Calculations on kesterite Ag2ZnSiSe4 with r2SCAN yield a fixed-lattice dE_VBM/dT at 300 K of 0.07 meV/K, a zero-point renormalization of the valence band maximum at fixed lattice parameters of 37 meV and an electron–phonon renormalisation of the valence band maximum at 300 K with fixed lattice parameters of 42 meV. Calculations on ScAl7N8 (Cm) with r2SCAN yield a conduction band edge slope dE_c/dT at 300 K with fixed lattice parameters of -0.30 meV/K, a conduction band edge shift due to zero-point motion in a fixed cell of -184 meV and a conduction band edge shift at 300 K (fixed lattice) of -227 meV. With r2SCAN, we obtain for HgCdTe2 (P-4m2) a conduction band edge slope dE_c/dT at 300 K with fixed lattice parameters of 0.17 meV/K, a conduction band edge shift due to zero-point motion in a fixed cell of -3 meV and a conduction band edge shift at 300 K (fixed lattice) of 45 meV. With r2SCAN, we obtain for CuPt2S4 (P2/m) a conduction band edge slope dE_c/dT at 300 K with fixed lattice parameters of -0.08 meV/K, a conduction band edge shift due to zero-point motion in a fixed cell of -17 meV and a conduction band edge shift at 300 K (fixed lattice) of -31 meV. With r2SCAN, we obtain for Rb2CaH4 (I4/mmm) a conduction band edge slope dE_c/dT at 300 K with fixed lattice parameters of -0.19 meV/K, a conduction band edge shift due to zero-point motion in a fixed cell of -249 meV and a conduction band edge shift at 300 K (fixed lattice) of -279 meV. Calculations on InAlN2 (Pmc2_1) with r2SCAN yield a conduction band edge slope dE_c/dT at 300 K with fixed lattice parameters of -0.13 meV/K, a conduction band edge shift due to zero-point motion in a fixed cell of -74 meV and a conduction band edge shift at 300 K (fixed lattice) of -95 meV. With r2SCAN, we obtain for Al6Ge5 (R-3c) a fixed-lattice dE_VBM/dT at 300 K of 0.17 meV/K, a zero-point renormalization of the valence band maximum at fixed lattice parameters of 17 meV and an electron–phonon renormalisation of the valence band maximum at 300 K with fixed lattice parameters of 56 meV. With r2SCAN, we obtain for HT-clinoenstatite magnesium metasilicate a conduction band edge slope dE_c/dT at 300 K with fixed lattice parameters of -0.32 meV/K, a conduction band edge shift due to zero-point motion in a fixed cell of -245 meV and a conduction band edge shift at 300 K (fixed lattice) of -291 meV. Calculations on orthorhombic magnesium tin nitride with r2SCAN yield a conduction band edge slope dE_c/dT at 300 K with fixed lattice parameters of -0.14 meV/K, a conduction band edge shift due to zero-point motion in a fixed cell of -66 meV and a conduction band edge shift at 300 K (fixed lattice) of -89 meV. Calculations on MgZn3S4 (I-42m) with r2SCAN yield a conduction band edge slope dE_c/dT at 300 K with fixed lattice parameters of -0.29 meV/K, a conduction band edge shift due to zero-point motion in a fixed cell of -58 meV and a conduction band edge shift at 300 K (fixed lattice) of -115 meV. With r2SCAN, we obtain for LiSr3NbO6 (R-3c) a fixed-lattice dE_VBM/dT at 300 K of 0.38 meV/K, a zero-point renormalization of the valence band maximum at fixed lattice parameters of 327 meV and an electron–phonon renormalisation of the valence band maximum at 300 K with fixed lattice parameters of 380 meV. Calculations on Cu3GaAl2Se6 (C2) with r2SCAN yield a fixed-lattice dE_VBM/dT at 300 K of 0.00 meV/K, a zero-point renormalization of the valence band maximum at fixed lattice parameters of 18 meV and an electron–phonon renormalisation of the valence band maximum at 300 K with fixed lattice parameters of 13 meV. With r2SCAN, we obtain for SrZnAsO (P-3m1) a conduction band edge slope dE_c/dT at 300 K with fixed lattice parameters of -0.09 meV/K, a conduction band edge shift due to zero-point motion in a fixed cell of -36 meV and a conduction band edge shift at 300 K (fixed lattice) of -54 meV. Calculations on YAgTe2 (P-42_1m) with r2SCAN yield a conduction band edge slope dE_c/dT at 300 K with fixed lattice parameters of -0.15 meV/K, a conduction band edge shift due to zero-point motion in a fixed cell of -18 meV and a conduction band edge shift at 300 K (fixed lattice) of -54 meV. Calculations on MgF2 (magnesium fluoride) (Pbcn) with r2SCAN yield a conduction band edge slope dE_c/dT at 300 K with fixed lattice parameters of -0.47 meV/K, a conduction band edge shift due to zero-point motion in a fixed cell of -284 meV and a conduction band edge shift at 300 K (fixed lattice) of -355 meV. With r2SCAN, we obtain for rock-salt lead selenide (Fm-3m) a conduction band edge slope dE_c/dT at 300 K with fixed lattice parameters of -0.04 meV/K, a conduction band edge shift due to zero-point motion in a fixed cell of -12 meV and a conduction band edge shift at 300 K (fixed lattice) of -21 meV.